crystal; system; functional; remark; result
amorphous In-Ga-O with In:Ga = 1:5; "Ga atom (bonded to 4 O; 3.29 Å from the defect) at interstitial H (charge -1; as H on metal; nearest metals Ga at 1.6 Å, Ga at 2.3 Å, Ga at 2.4 Å, Ga at 2.8 Å and Ga at 3.0 Å)"; r2SCAN meta-GGA; "such values missed their lab check; a learned potential made the glass; usually not the lowest form at this charge"; "quadrupole coupling C_Q of ⁷¹Ga 24.7 MHz; field-gradient asymmetry η 0.73"
amorphous Ga-Zn oxide (Ga:Zn = 2:1); "Ga atom (bonded to 5 O; 2.60 Å from the defect) at interstitial H (charge +1; as a hydroxyl; nearest metals Ga at 2.3 Å, Ga at 2.4 Å, Ga at 2.6 Å, Ga at 3.3 Å and Ga at 3.3 Å)"; HSE06 on r2SCAN geometries; "such values missed their lab check; a learned potential made the glass"; quadrupole coupling C_Q of ⁷¹Ga 18.9 MHz
amorphous In-Ga-Zn-O (In:Ga:Zn = 1:2:1); Ga atom (bonded to 4 O at 1.80 to 1.89 Å) (the higher in coupling of 2 such), melt-quench model no. 5, without defects; r2SCAN with semicore states; "such values missed their lab check; a learned potential made the glass"; quadrupole coupling C_Q of ⁷¹Ga 19.7 MHz
amorphous In-Ga-Zn-O (In:Ga:Zn = 1:4:1); Ga atom (bonded to 4 O at 1.85 to 1.88 Å), melt-quench model no. 3, without defects; r2SCAN with semicore states; "such values missed their lab check; a learned potential made the glass"; quadrupole coupling C_Q of ⁷¹Ga 15.4 MHz
amorphous Ga-Zn-O with Ga:Zn = 5:1; "Ga atom (bonded to 4 O; 3.75 Å from the defect) at an O vacancy holding two H (charge +2; as one H on metal and a hydroxyl; the missing O was bonded to 3 Ga; nearest metals Ga at 1.8 Å, Ga at 1.8 Å, Ga at 2.5 Å, Ga at 3.3 Å and Ga at 3.4 Å)"; HSE06 on r2SCAN geometries; "such values missed their lab check; a learned potential made the glass"; quadrupole coupling C_Q of ⁷¹Ga 13.6 MHz
amorphous Ga-Zn oxide (Ga:Zn = 1:1); "Ga atom (bonded to 4 O; 2.73 Å from the defect) at an O vacancy (charge +2; the missing O was bonded to 2 Ga and 1 Zn; nearest metals Ga at 1.7 Å, Ga at 2.0 Å, Zn at 2.3 Å, Ga at 2.6 Å and Ga at 2.7 Å)"; HSE06 on r2SCAN geometries; "such values missed their lab check; a learned potential made the glass"; quadrupole coupling C_Q of ⁷¹Ga -20.8 MHz
Ga2O3 (amorphous); "Ga atom (bonded to 4 O; 2.99 Å from the defect) at interstitial H (charge -1; as H on metal; nearest metals Ga at 1.6 Å, Ga at 1.8 Å, Ga at 2.8 Å, Ga at 2.9 Å and Ga at 3.0 Å)"; LAK on r2SCAN geometries; "such values missed their lab check; a learned potential made the glass; usually not the lowest form at this charge"; quadrupole coupling C_Q of ⁷¹Ga 21.8 MHz
amorphous In-Ga-O with In:Ga = 1:2; "Ga atom (bonded to 4 O; 3.61 Å from the defect) at an O vacancy holding one H (charge -1; as H on metal; the missing O was bonded to 3 Ga; nearest metals Ga at 1.9 Å, Ga at 2.1 Å, Ga at 2.4 Å, Ga at 2.7 Å and Ga at 3.4 Å)"; r2SCAN meta-GGA; "such values missed their lab check; a learned potential made the glass; it may ionize in a larger cell; metals trap two of the electrons, and in HSE06 such forms are almost never as stable as charge +1; the sign means little, as η is near 1"; "quadrupole coupling C_Q of ⁷¹Ga -28.4 MHz; field-gradient asymmetry η 0.95"